Task: estimate the rev-vdW-DF2 result for substitutional Co at a lattice site 4.6 Å below the stepped Ir(211) surface.
Answer: vertical offset of Co above the highest atoms of the clean substrate -4.60 Å, shift of Co from its lattice site 0.01 Å, nearest Co–Ir separation 2.68 Å, atoms-in-molecules (AIM) charge of cobalt 0.39 e, change in the slab's magnetic moment 1.2 μB and largest shift in a host atom's position 0.05 Å